Ta5Ru [C2/m], -1.5% biaxial strain in the (001) plane / GGA-PBEsol / electronic density of states near the Fermi level (within about 0.2 eV): 0.690 states/eV per atom / strain energy: 8.896 meV per atom / mean in-plane normal stress in the tension-positive convention: -5.636 GPa
Ti2Zr2O [P4/mmm] / HSE06 / computed energy band gap: 0.0 eV